DFT results

formula  space group  system  theory  remark  migration energy for three-dimensional diffusion [eV]  highest saddle-point energy for solute jumps, relative to the most stable solute–vacancy pair [eV]
IrAl  Pm-3m  Co diffusion by exchange with a vacancy, on Ir's site, paired with a vacancy of Ir  optB86b-vdW on r²SCAN geometries  not checked against measurements; an upper bound; activation energies built on it missed their lab check  4.31  3.10